Calculated properties

| Compound | Space group | Case | Method | Remark | Result |
|---|---|---|---|---|---|
| the second intermediate in the aqueous cleavage of the Si-N bond of Si(OH)F2-NHSiH3 (a cluster model of silicon nitride) by F⁻ with NH4⁺ | - | 3 further explicit waters, etchant at 1 mol/L, its parts already together, associative path; at this point: adduct | B3LYP-D4/C-PCM | - | Si-N distance (bond to the leaving group) 1.962 Å |
| C | Fd-3m | S on C's site, net spin 0 μB at charge 0 and 1 μB at charge -1 | r2SCAN | a lower electronic state was found; one charge would lose its carrier to a band; such values missed their lab check | emission width at 0 K (hole capture at charge -1) 0.28 eV |
| thermal ALD of W on W(110) from W(CH3)6, then O2, then CH3OH | - | doses: 10 Pa for 2 s then 100 Pa for 10 s then 100 Pa for 10 s, with 5 s purges | a mean-field microkinetic model on rev-vdW-DF2 (worse than guessing on published processes) | this model missed its lab check; the model has no sink for the precursor's carbon, so any that stays limits growth; saturation is unsure, as dense layers rebuild the surface; no growth of W; that may be false, as this functional puts deposition too far uphill; a gap in growth may be false, as a full layer can jam in the model | net W growth per cycle (200 °C) 0.028 atoms/nm²; net W growth per cycle (300 °C) 0.012 atoms/nm² |
| silicon carbide (SiC) | P6₃mc | wurtzite structure, in tension along [2-1-10], other stresses relaxed | PBEsol | not checked against measurements | engineering tensile strain at the peak stress 27.5 % |
| hafnium mononitride (HfN) | Fm3̄m | vanadium diffusion by exchange with a vacancy, on Hf's site, paired with a vacancy of Hf | r2SCAN | this method missed its lab check | activation energy of diffusion at a fixed vacancy concentration 4.01 eV |
| hexagonal La2O3 | P-3m1 | Hf on La's site next to a vacancy of O, charge -3, spin 1, on the O site with 4 La at a mean 2.39 Å, about Cs symmetry, nucleus: O with 1 Hf at 2.04 Å and 3 La at 2.43 to 2.61 Å, 2.61 Å from the atom with the most spin | DD-PBE0 on HSE06 geometries | the ground state is unsure; the sign means little, as η is near 1 | quadrupole coupling eQVzz/h of ¹⁷O -1.01 MHz |
| amorphous In-Zn mixed oxide with a molar In-to-Zn ratio of 1:5 | - | Zn atom (bonded to 4 O at 1.91 to 2.01 Å) (the higher in coupling of 2 such), defect-free, quenched sample 3 | r2SCAN with semicore states | such values missed their lab check; a learned potential made the glass | quadrupole coupling C_Q of ⁶⁷Zn 19.5 MHz |
| reaction SiHCl3* → SiHCl2* + Cl* on Si-terminated CoSi2(111) precovered with 2.7 Me-amd per nm² | - | 1.49 nm² cell, Me-amd: N,N'-dimethylacetamidinate | RPBE//rev-vdW-DF2 | the layer has a lower arrangement that the search missed; the barrier may be too low, as DFT didn't follow the whole path | energy of the transition state relative to the gas-phase reactant 1.62 eV |
| Br-covered Si(001)-2×1 | - | neutral Pb atom on Si's site, 2.36 nm² cell | HSE06-D3(BJ)//r2SCAN+rVV10 | r2SCAN+rVV10 missed its lab check | segregation energy from the ninth atomic layer to the sixth atomic layer (negative if favourable) -0.01 eV |
| tetragonal SrTiO3 | I4/mcm | Au on Ti's site, charge 0, spin 1/2, about C1 symmetry, nucleus: O with 1 Ti at 1.83 Å, 1 Au at 2.15 Å and 3 Sr at 2.56 to 2.80 Å, 2.15 Å from the atom with the most spin | r2SCAN on HSE06 geometries | this charge is never the stable one; some of the distortion may be the host's own; in a test radical the isotropic part was over 25% off the all-electron value | isotropic ¹⁷O hyperfine coupling a -116 MHz; axial ¹⁷O hyperfine coupling b (A∥ = a + 2b) -27.3 MHz |
| (100)-oriented Si₀.₅Ge₀.₅ with a 2×1 surface whose dimer atoms each carry one Cl | - | etch step (*Ge)(*Si)(*SiCl)GeCl + H(g) → (*Ge)(*SiCl)GeHCl + *Si• (H• breaking the Ge-Si back bond, from the Ge side), at a site with one Ge that starts bonded to Cl at 2.16, Si at 2.41, Si at 2.47 and Ge at 2.44 Å, whose 2.41 Å bond breaks, 1.22 nm² cell | r2SCAN+rVV10 | its k-points omit Γ, so the gap may be too wide; one random arrangement of the alloy | highest occupied level of the slab (before the step, relative to vacuum) -6.30 eV; lowest unoccupied level of the slab (before the step, relative to vacuum) -4.82 eV |
| reaction Ir(C2H4)2(acac)* + H* → Ir(C2H4)2* + Hacac* on Ir(211) precovered with 5.5 H per nm² | - | 1.82 nm² cell, Hacac: acetylacetone (enol), acac: acetylacetonate | r2SCAN+rVV10//rev-vdW-DF2 | the same calculation in rev-vdW-DF2 missed its lab check on clean surfaces' barriers; the barrier may be too low, as DFT didn't follow the whole path; DFT didn't follow the whole path | activation barrier from the separately adsorbed reactants 0.94 eV |
| bare β-Ga₂O₃ (010) surface | - | C atom (bonded to 2 H, C and S) of intact adsorbed EtSH, coverage 0.73 per nm² | PBEsol ΔSCF on r2SCAN+rVV10 geometries | not checked against measurements; the surface is metastable, as it has a lower form; at best metastable, as a reacted form is lower | core-level C 1s binding-energy shift (relative to C bonded to 2 H, C and S in gaseous EtSH) 0.08 eV |
| amorphous InGaZnO4 of low density (5.24 g/cm³) | - | hydroxyl's O at interstitial H (charge +1) | LAK with a full core hole on r2SCAN geometries | such values missed their lab check; a learned potential made the glass; some sites aren't minima in HSE06; some sites include a lasting rearrangement of the glass | shift of the centroid of the O K-edge absorption (relative to the same atom without the defect, mean over the 3 sites where it's bonded to 3 Zn) 0.97 eV |
| fluorinated α-Al2O3(0001), with 15.3 bridging F per nm², then modified (O replaced by 2 F: 2.2 per nm²) | - | recoil ejection of AlF from the surface, kick along the outward normal to the group AlF as a whole, which has 4 Al-F bonds to the surface and whose Al lies 1.34 Å below the highest atom, 1.37 nm² cell at 0 K, one trajectory after a recoil of 13.36 eV, the departing fragment being the kicked atoms with any ligands that hung on them, less any that have broken away | r2SCAN molecular dynamics | - | force pulling the departing fragment back (at 77.43 fs) 2.13 eV/Å; force pulling the departing fragment back (at 97.37 fs) 0.09 eV/Å; force pulling the departing fragment back (at 118.1 fs) 1.44 eV/Å |
| baddeleyite-type hafnia | - | Cuᵢ-La_Hf complex, net spin 0 μB at charge 0 and 1 μB at charge -1, in a metastable form at charge 0 | DD-r2SCAN | one charge is never the lowest (negative U) | transition level above valence band (0/-1) 5.69 eV; transition level below conduction band (0/-1) 0.89 eV |
| zincblende ZnS(110) surface with one H₂S adsorbed per surface Zn atom and 1/3 of the molecules dissociated to SH + H | - | loss peak (mostly the scissor of SH2 bonded to Zn; the lower in wavenumber of 2 such) in the infrared difference spectrum (after less before, reacting groups only, field normal to the surface, 20 cm-1 line width) of the step S-H* + MoO2Cl2 → S-MoO2Cl* + HCl, 1.2 nm² cell | r2SCAN+rVV10 | the product may have lower forms | harmonic wavenumber 1137 cm-1 |
| one-layer CuInP₂Se₆ sheet adopting the CuInP₂S₆ structure | - | at +2% biaxial strain, uniform polarization reversal at fixed lattice, at the transition state | r2SCAN+rVV10 | not checked against measurements | shortest In-Se distance (In with 6 neighbors) 2.77 Å; longest In-Se distance (In with 6 neighbors) 2.85 Å; shortest Cu-Se distance (Cu with 6 neighbors) 2.46 Å; longest Cu-Se distance (Cu with 6 neighbors) 3.24 Å |
| an extra O atom in amorphous Ni50Ta50 | - | mean over cells | r2SCAN | not checked against measurements; a learned potential made the glass | zero-point correction to the activation energy of permeation (from triplet O2 gas) 0.01 eV |
| wurtzite GaN | P63mc | Fe on Ga's site next to Sn on Ga's site, charge 0, spin 2, about Cs symmetry, nucleus: Ga with 4 N at 1.90 to 1.97 Å, 3.2 Å from the atom with the most spin, mean of 2 alike | r2SCAN on HSE06 geometries | the isotropic part lacks core polarization; in a test radical the isotropic part was over 25% off the all-electron value | isotropic ⁶⁹Ga hyperfine coupling a 7.58 MHz; axial ⁶⁹Ga hyperfine coupling b (A∥ = a + 2b) 0.58 MHz |
| polar orthorhombic Hf₀.₇₅Zr₀.₂₅O₂ (space group 29) with a cation-site Ge fraction of 6.25% | - | stress-free, one quasi-random Hf23Zr7Ge2O64 cell, single domain, axis 1 the long one and 3 along the polarization as counted from fluorite | HSE06 | not checked against measurements | piezoelectric constant e33 -1.87 C/m²; piezoelectric constant e31 -3.07 C/m²; piezoelectric constant e32 -1.71 C/m²; piezoelectric constant e15 -0.66 C/m²; piezoelectric constant e24 0.64 C/m² |
| TiN(001)/HfO₂(010)/TiN(001) heterostructure with HfO₂ in the monoclinic phase | - | Hf atom (bonded to 6 O at 2.14 to 2.48 Å and 1 Hf at 3.08 Å; 2.1 Å from the defect's centre; 3.1 Å into the monoclinic HfO2(010) from the electrode's outer plane) at an O vacancy (4.4 Å into the monoclinic HfO2(010) from the electrode's outer plane) in a stack | PBEsol ΔSCF on r2SCAN geometries | atoms' shifts narrowly missed their lab check; one small model of the interface; the stack has a lower, rebuilt form; the oxide's binding energies are probably too high | difference of the Hf 4f binding energy from that of gaseous HfF4 (the solid's counted from the Fermi level, and the gas's from the vacuum level) -9.17 eV |
| interstitial H in a non-crystalline In-Sn-Zn mixed oxide (In:Sn:Zn = 1:1:1 by moles of metal) | - | 150-atom sample no. 5, Fermi level at the conduction band minimum, against ½H2 | HISS | a learned potential made the glass; the activation energy is too high, to judge by measurements on In-Ga-Zn oxides | lowest formation energy plus long-range migration barrier (charge +1) 0.40 eV |
| gaseous Zr(OMe)3(NHMe2) | - | name: (dimethylamine)trimethoxozirconium | ωB97M-V//ωB97X-D3(BJ) | not checked against measurements; the ion is at best metastable | adiabatic electron affinity -0.11 eV |
| bare θ-TaN(0001), ending in Ta | - | surface Ta atom (bonded to 3 N, and to O of the adsorbate; level with the adsorbate-free surface's top heavy atom; one of 2 alike) beside reacted HCOOH (split into CH2O (on Ta) and O (on Ta)), coverage 1.12 per nm² | r2SCAN+rVV10 | the surface is metastable, as it has a lower form; other products may be lower | shortest bond length Ta-N 2.24 Å; longest bond length Ta-N 2.25 Å; bond length Ta-O (to the adsorbate) 2.02 Å |
| V_N near the Al₀.₂₅Ga₀.₇₅N/GaN(0001) interface, with the Al₀.₂₅Ga₀.₇₅N pseudomorphic | - | 0.9 Å into the GaN from interface 2, the N face, (000-1), of GaN against Al0.25Ga0.75N, total charge +2, reaction: H in the N vacancy → the vacancy + H on a nearby anion | HSE06 + transition-state theory with a kT/h prefactor | one path at one site in one model; not checked against measurements | log10 of the zero-point-corrected forward rate per second (at 125 °C) -16.2; log10 of the zero-point-corrected forward rate per second (at 400 °C) -4.1; log10 of the zero-point-corrected reverse rate per second (at 125 °C) 3.6; log10 of the zero-point-corrected reverse rate per second (at 400 °C) 7.6 |
| stibnite antimony sulfide | Pnma | Cd_Sb, on the 4c site with 6 S neighbours at a mean 2.84 Å | HSE06 | not checked against measurements | transition level above valence band (+1/-1) 0.50 eV; transition level below conduction band (+1/-1) 1.33 eV |
| all-amorphous Al₂O₃-on-SiO₂ stack | - | O atom (bonded to 1 H at 1.05 Å and 2 Al at 1.77 to 1.81 Å; bonded to the added H; 0.6 Å into the amorphous Al2O3 from the interface) at an O vacancy with added H (charge +3; 0.6 Å into the amorphous Al2O3 from the interface) in a stack | r2SCAN ΔSCF on HSE06 geometries | atoms' shifts narrowly missed their lab check; one small model of the interface; includes a wider rearrangement of the stack; atoms move off their sites; the passivant doesn't stay bonded at the defect | core-level O 1s binding-energy shift (relative to the same atom without the defect) 4.30 eV |
| heavily oxygen-doped AlN (P63mc, 6.25% of the nitrogen replaced, 3.0×10²¹ dopant atoms/cm³) | - | periodic array of neutral dopants, at the undoped r2SCAN lattice, no spin-orbit coupling | LAK on r2SCAN geometries | not checked against measurements | shift on doping of the lowest level into which the conduction band edge splits -0.770 eV; spectral weight of the lowest level into which the conduction band edge splits 70 %; shift on doping of the second-lowest level into which the conduction band edge splits 0.500 eV; spectral weight of the second-lowest level into which the conduction band edge splits 26 % |
| conversion of adsorbed Pt(cod) into adsorbed Pt(cyclo[CH₂CH₂CHCHCH₂CHCHCH]) and adsorbed H on Pt(111) | - | cod: 1,5-cyclooctadiene | harmonic transition-state theory on r2SCAN+rVV10//rev-vdW-DF2 | the same calculation in rev-vdW-DF2 missed its lab check on barriers | log10 of the forward rate constant in s⁻¹ (200 °C) 2.3; log10 of the forward rate constant in s⁻¹ (300 °C) 4.1; log10 of the forward rate constant in s⁻¹ (400 °C) 5.5; log10 of the backward rate constant in s⁻¹ (300 °C, per site at unit coverages) 4.1 |
| hydroxylated anatase TiO₂(001) at a terminal OH coverage of 4.7 nm⁻² | - | O atom (bonded to H and O, and to Ti of the surface) of intact adsorbed H2O2, coverage 0.78 per nm² | PBEsol ΔSCF on r2SCAN+rVV10 geometries | not checked against measurements; the real surface's full reconstruction is left out; less sure, as electrons probably drifted into a level that the hole pulls down | core-level O 1s binding-energy shift (relative to O bonded to H and O in gaseous H2O2) -0.78 eV |
| initially adsorbate-free Ru(0001) slab with F added at an areal density of 4.0 nm⁻² | - | recoil ejection of F from the surface, kick along the outward normal to the F atom, which has 3 F-Ru bonds to the surface and lies 0.01 Å below the highest atom, 0.76 nm² cell at 0 K | r2SCAN molecular dynamics | this method missed its lab check on differences between elements' cohesive energies; the fragment may still share charge with the slab where its flight was stopped | threshold recoil energy 4.20 eV; ratio of the threshold recoil energy to the frozen-atom removal energy 1.01 |